Computed values

crystal, space group, case, measured, method, remark, surface energy [J/m²]
dhcp Co(0001) surface, -, 6.0-Å-thick slab, "Co (phase not stated): mean surface energy = 2.282 J/m² (high temperature, printed temperature unit doubtful)", PET-OMat-S (machine-learned potential), -, 2.15
Pt2Si3, P63/mmc, "(0001) surface, 18.0 Å film", -, PBEsol, -, 1.33
CoNi(10-10) surface, R-3m, 3.5-Å-thick slab, -, optB88-vdW, -, 2.90
ordered Mg0.5Cd0.5Te(11-20) surface, P3m1, 9.2-Å-thick slab, -, PBEsol, -, 0.29
MgIn(101) surface, P4/mmm, 13.1-Å-thick slab, -, PET-OMat-S (machine-learned potential), -, 0.45
PdNiSi4, R-3m, "(11-20) surface, 7.9 Å film", -, PBE, doubtful: it includes the strain energy of another functional's geometry, 0.85
chalcopyrite CuInS2, I-42d, "(110) surface, 9.7 Å film", -, PBE, doubtful: it includes the strain energy of another functional's geometry, 0.40
CdSnAs2, R-3m, "(11-20) surface, 8.0 Å film", -, PBEsol, -, 0.59
Ru3Ga(0001) surface, P63/mmc, 10.8-Å-thick slab, -, PBE, doubtful: it includes the strain energy of another functional's geometry, 1.56
rock-salt LuN(001) surface, -, 9.5-Å-thick slab, -, WC, doubtful: it includes the strain energy of another functional's geometry, 1.33
ordered PtGe0.5Si0.5(010) surface, Pmc21, 12.1-Å-thick slab, -, PET-OMAD-S (machine-learned potential), -, 1.87
ordered Ge0.5Si0.5O2(100) surface, Cmmm, 9.2-Å-thick slab, -, rSCAN, doubtful: it includes the strain energy of another functional's geometry, 1.46
Cd2SeTe, R3m, "(11-20) surface, 8.9 Å film", -, PBE, doubtful: it includes the strain energy of another functional's geometry, 0.19
SnGe2SeTe2(010) surface, P3m1, 8.5-Å-thick slab, -, r2SCAN, doubtful: it includes the strain energy of another functional's geometry, 0.26
ZnSnAsSb(11-20) surface, R3m, 4.3-Å-thick slab, -, PET-OMat-S (machine-learned potential), -, 0.37
LiAuSn(10-10) surface, P63/mmc, 4.1-Å-thick slab, -, PET-OMAD-S (machine-learned potential), -, 1.01
ZnSiN2(11-20) surface, R3m, 6.2-Å-thick slab, -, PBEsol+D3(BJ), doubtful: it includes the strain energy of another functional's geometry, 1.86
TiWO5, Pmn21, "(100) surface, 3.8 Å film", -, r2SCAN, -, 0.55
rh-In2O3(0001) surface, -, 9.7-Å-thick slab, -, r²SCAN+D4, doubtful: it includes the strain energy of another functional's geometry, 1.52
Pb4SnS2Te3(11-20) surface, R-3m, 4.4-Å-thick slab, -, PBEsol, -, 0.24
ScGaAl2N4(110) surface, P4mm, 4.3-Å-thick slab, -, r2SCAN, doubtful: it includes the strain energy of another functional's geometry, 1.22
WSiC2(11-20) surface, P63mc, 4.6-Å-thick slab, -, PBEsol, -, 2.23
VSiC2, P3m1, "(11-20) surface, 7.8 Å film", -, PBE, -, 2.17
WTi5C6(100) surface, C2/m, 19.2-Å-thick slab, -, r2SCAN, doubtful: it includes the strain energy of another functional's geometry, 1.73